| crystal | case | method | remark | thermochemical threshold energy at 0 K [eV] |
|---|---|---|---|---|
| free-electron capture by gas-phase N$_{2}$F$_{4}$ with loss of neutral NF$_{2}$ to form NF$_{2}$⁻ | parent molecule: tetrafluorohydrazine | B2GP-PLYP-D3(BJ)//ωB97X-D3(BJ) | not checked against measurements | -0.40 |
| the gas-phase ion-pair formation e⁻ + WCl5(NH2) → WCl5⁻ + NH2⁺ + e⁻ | - | B2GP-PLYP-D3(BJ)//ωB97X-D3(BJ) | not checked against measurements | 10.28 |
| gas-phase dissociative ionization e⁻ + SiHMe3 → SiHMe2⁺ + CH3 + 2 e⁻ | - | PBE0-D3(BJ)//ωB97X-D3(BJ) | not checked against measurements | 10.51 |
| gas-phase dissociative ionization e⁻ + In(NMe2) → In + NMe2⁺ + 2 e⁻ | - | ωB97M-V//ωB97X-D3(BJ) | not checked against measurements; a ground state's spin is unsure; the ion is taken intact, though it has a lower isomer | 11.24 |
| the gas-phase dissociative electron attachment e⁻ + BiI → Bi + I⁻ | - | B2GP-PLYP-D3(BJ)//ωB97X-D3(BJ) | not checked against measurements | -0.74 |
| gas-phase dissociative ionization e⁻ + SiHMe(OEt) → SiH(OEt)⁺ + CH3 + 2 e⁻ | - | ωB97M-V//ωB97X-D3(BJ) | not checked against measurements | 10.43 |
| process e⁻ + W(C$_{6}$H$_{6}$)(CO)$_{2}$ → W(CO)$_{2}$⁻ + C$_{6}$H$_{6}$ (DEA, gas phase) | - | ωB97M-V//ωB97X-D3(BJ) | not checked against measurements; spin-contaminated | 1.99 |
| gas-phase dissociative electron attachment e⁻ + InH(NMe3) → In(NMe3)⁻ + H | - | r2SCAN-D4//ωB97X-D3(BJ) | not checked against measurements | 2.33 |
| gas-phase dissociative electron attachment e⁻ + MoO2Me → Mo(O)Me + O⁻ | - | B2GP-PLYP-D3(BJ)//ωB97X-D3(BJ) | not checked against measurements | 5.41 |
| gas-phase dissociative electron attachment e⁻ + SiH2MeCl → SiH2Me⁻ + Cl | - | B2GP-PLYP-D3(BJ)//ωB97X-D3(BJ) | not checked against measurements | 3.75 |
| the gas-phase dissociative electron attachment e⁻ + MoFCl5 → MoCl5⁻ + F | - | B2GP-PLYP-D3(BJ)//ωB97X-D3(BJ) | not checked against measurements | -0.99 |
| process e⁻ + Rh(CO)(NH$_{3}$) → Rh(NH$_{3}$)⁻ + CO (DEA, gas phase) | - | B2GP-PLYP-D3(BJ)//ωB97X-D3(BJ) | not checked against measurements; spin-contaminated | 2.85 |